(112̄0)-oriented AgAu₂Nb surface in R3m, rhombohedral, film thickness 8.7 Å
functional: r²SCAN
mean NN distance: 2.767 Å
slab thickness d between the centres of the outermost atoms: 7.207 Å
shortest interatomic distance: 2.604 Å